r2SCAN+D4+SOC predicts that a neutral gold-on-tellurium antisite defect in Au2AgAlTe4 (space group I-42m) (32 atoms per supercell, pure elements as reference) (remark: doubtful: it includes the strain energy of another functional's geometry) has an E_form of 1.5 eV.